Calculated properties

1. Ba3Ho2Cu2PtO10 (space group C2/m), at 600 K: DFT-r2SCAN phonon thermal conductivity 2.0 W/(m K), lattice thermal conductivity κl in the absence of isotopic disorder 2.0 W/(m K), κL at 100 nm grain size 1.7 W/(m K), lattice thermal diffusivity (D_lat) 0.74 mm²/s, CV per unit volume 2.76 MJ/(m³ K), anharmonic phonon line width in % of frequency (heat-capacity-weighted average) 4.8